Calculations on rhombohedral C(10-11) (space group #148) (7.1 Å film, hydrogen-capped) with GGA-PBEsol yield an electron affinity of 1.1 eV.